{"compound": "Sn at the coincidence interface of Cu(111) with C-terminated 3C-SiC(-1-1-1)", "system": "most stable site, one solute atom per 0.72 nm², matched at 13:9 surface cells, rotated by 13.9°, SiC strained by -1.4% and -1.4%", "method": "r²SCAN", "remark": "an idealized interface, with no sites tried inside the SiC", "distance from the Sn solute to the nearest C atom [Å]": 2.14, "distance from the Sn solute to the nearest Cu atom [Å]": 2.59, "Bader partial charge of the Sn impurity atom [e]": 0.61, "Hirshfeld spin moment of the Sn solute [Bohr magnetons]": 0.00, "Sn solute Voronoi volume [Å3]": 12.6}